Calculated properties

With DFT (PBEsol), we obtain for Co2ThGe2 (#129) (ferromagnetic (110) planes stacked antiferromagnetically) a density of states within about 0.2 eV of the Fermi energy of 0.895 states/eV per atom, a spin polarization P close to the Fermi level of 8.07 % and an energy relative to the ferromagnetically initialized state of 0.00 meV per Co atom. With DFT (PBE), we obtain for Ni4PtPd2Fe (#99) (lattice parameters set to FeCo2PtNi4 values) a density of states within about 0.2 eV of the Fermi energy of 1.166 states/eV per atom, a spin polarization P close to the Fermi level of -50.35 % and a maximum local spin moment of 2.884 μB. With DFT (PBEsol), we obtain for MoRuHfN3 (#107) a density of states within about 0.2 eV of the Fermi energy of 0.749 states/eV per atom. With DFT (r2SCAN), we obtain for CSi3 (P3m1) (+1.2% biaxial strain in the (0001) plane) a density of states within about 0.2 eV of the Fermi energy of 0.097 states/eV per atom, a strain energy Es of 3.454 meV per atom and a mean in-plane stress σ∥ (positive = tensile) of 3.008 GPa. With PW91, we obtain for In2TaScAs2 (#22) ((001) plane strained biaxially by +1.5%) a density of states within about 0.2 eV of the Fermi energy of 0.544 states/eV per atom, a strain energy Es of 4.699 meV per atom and a mean in-plane stress σ∥ (positive = tensile) of 2.438 GPa. Calculations on tetragonal WB (-4.5% axial strain in the [001] direction) with DFT (r2SCAN) yield a density of states within about 0.2 eV of the Fermi energy of 0.281 states/eV per atom, a strain energy Es of 36.97 meV per atom and a uniaxial tensile stress (negative in compression) of -26.37 GPa. With DFT (LDA), we obtain for Sn2InAg (#187) (-2% axial strain in the [11-20] direction) (remark: doubtful) a density of states within about 0.2 eV of the Fermi energy of 0.423 states/eV per atom and a strain energy Es of 0.639 meV per atom. With DFT (PBEsol), we obtain for ZrNbO4 (#115) ((001) plane strained biaxially by +2.4%) (remark: doubtful: the average over energy may be far from the value at the Fermi level itself, and can even change the other way) a density of states within about 0.2 eV of the Fermi energy of 0.634 states/eV per atom. With DFT (PBE), we obtain for Ga2NiSe4 (#121) a density of states within about 0.2 eV of the Fermi energy of 0.605 states/eV per atom, a spin polarization P close to the Fermi level of -65.40 % and a maximum local spin moment of 1.076 μB. With r²SCAN+rVV10, we obtain for InBPAs (#160) a density of states within about 0.2 eV of the Fermi energy of 0.240 states/eV per atom and a ⟨vF⟩ of 7.754 10⁵ m/s. With PW91, we obtain for Al5Rh (#38) ([010] axis strained by +3%, remaining dimensions unchanged) a density of states within about 0.2 eV of the Fermi energy of 0.396 states/eV per atom. Calculations on RhHf2 (#140) ((100) biaxial strain, ε∥ = +2%, ε⊥ = 0) with DFT (PBEsol) yield a density of states within about 0.2 eV of the Fermi energy of 1.251 states/eV per atom, a strain energy Es of 11.55 meV per atom and a mean in-plane stress σ∥ (positive = tensile) of 5.056 GPa. With TPSS, we obtain for RuVO4 (Cmmm) (-0.5% biaxial strain in the (001) plane) a density of states within about 0.2 eV of the Fermi energy of 0.560 states/eV per atom. With PW91, we obtain for CoNiGe2 (Pmn21) a density of states within about 0.2 eV of the Fermi energy of 0.413 states/eV per atom. With DFT (r2SCAN), we obtain for Hg2Pt (#225) a density of states within about 0.2 eV of the Fermi energy of 0.318 states/eV per atom and a ⟨vF⟩ of 11.20 10⁵ m/s. Calculations on HfSSe (#187) with optB88-vdW (remark: doubtful) yield a density of states within about 0.2 eV of the Fermi energy of 0.113 states/eV per atom. With DFT (r2SCAN), we obtain for HfTaNb2N4 (C2/m) a density of states within about 0.2 eV of the Fermi energy of 0.308 states/eV per atom. With DFT (PBEsol), we obtain for BaPbV2Se6 (P-6m2) (at 2 GPa) a density of states within about 0.2 eV of the Fermi energy of 0.801 states/eV per atom, a spin polarization P close to the Fermi level of 73.87 % and a maximum local spin moment of 0.996 μB. With DFT (r2SCAN), we obtain for Ga2CoLi (#225) a density of states within about 0.2 eV of the Fermi energy of 0.510 states/eV per atom, a ⟨vF⟩ of 5.868 10⁵ m/s, a G_VRH of 59.47 GPa, a Young's modulus (Voigt–Reuss–Hill average) of 153.6 GPa, a C11 of 156.7 GPa and a C12 of 105.4 GPa. Calculations on PdNi3 (#25) with DFT (LDA) yield a density of states within about 0.2 eV of the Fermi energy of 1.952 states/eV per atom, a ⟨vF⟩ of 1.750 10⁵ m/s, a spin polarization P close to the Fermi level of -79.40 % and a maximum local spin moment of 0.668 μB. Calculations on Ca2Ge (#194) with DFT (LDA) yield a density of states within about 0.2 eV of the Fermi energy of 0.093 states/eV per atom. With DFT (r2SCAN), we obtain for Cu2Mg (#139) a density of states within about 0.2 eV of the Fermi energy of 0.300 states/eV per atom and a ⟨vF⟩ of 10.99 10⁵ m/s. With DFT (LDA), we obtain for Mo2VS3Se3 (#156) a density of states within about 0.2 eV of the Fermi energy of 0.339 states/eV per atom, a spin polarization P close to the Fermi level of -8.22 % and a maximum local spin moment of 0.208 μB. With DFT (PBEsol), we obtain for Ga4N (#221) (lattice parameters set to Fe4N values) a density of states within about 0.2 eV of the Fermi energy of 0.332 states/eV per atom. With DFT (LDA), we obtain for SnSi2 (#164) a density of states within about 0.2 eV of the Fermi energy of 0.227 states/eV per atom. With SCAN, we obtain for ZrTiTe4 (#10) a density of states within about 0.2 eV of the Fermi energy of 0.321 states/eV per atom. Calculations on L12 Fe3Pd (Pm-3m) with RPBE yield a density of states within about 0.2 eV of the Fermi energy of 1.128 states/eV per atom, a ⟨vF⟩ of 3.050 10⁵ m/s, a spin polarization P close to the Fermi level of -73.07 % and a maximum local spin moment of 2.753 μB. With DFT (LDA), we obtain for CuAgZr4 (#12) ([010] axis strained by +2.25%, remaining dimensions unchanged) a density of states within about 0.2 eV of the Fermi energy of 0.690 states/eV per atom. Calculations on VZrC2 (#166) with DFT (r2SCAN) yield a density of states within about 0.2 eV of the Fermi energy of 0.422 states/eV per atom and a ⟨vF⟩ of 4.246 10⁵ m/s. Calculations on PtTiHfSe6 (#156) ((0001) plane strained biaxially by +1.5%) with vdW-DF yield a density of states within about 0.2 eV of the Fermi energy of 0.206 states/eV per atom. With BLYP, we obtain for SnRuSr2O6 (#87) ((100) plane strained biaxially by -1%) (remark: not the ground state) a density of states within about 0.2 eV of the Fermi energy of 0.412 states/eV per atom, a spin polarization P close to the Fermi level of -99.71 % and a maximum local spin moment of 1.351 μB. With DFT (r2SCAN), we obtain for alpha-MoB2 (#191) a density of states within about 0.2 eV of the Fermi energy of 0.473 states/eV per atom and a ⟨vF⟩ of 6.728 10⁵ m/s.